crystal	symmetry	theory	remark	result
ordered SnS0.5Se1.5	Pmn21	r2SCAN+rVV10	-	hole effective mass m_h* harmonically averaged over directions 0.490 m_0
ScAuSnS2Se	Cmcm	r2SCAN meta-GGA	-	hole effective mass m_h* harmonically averaged over directions 0.334 m_0
Ba2Sr2O3	Cmm2	N12	doubtful: the gap is so narrow that the bands may be inverted	hole effective mass m_h* harmonically averaged over directions 0.940 m_0
Cd3MgZn2Se5Te	Cm	r2SCAN meta-GGA	-	hole effective mass m_h* harmonically averaged over directions 0.308 m_0; Cd3Zn3Se5Te–Cd3Mg3Se5Te mixing energy (Cm endmembers as reference) -8.376 meV/atom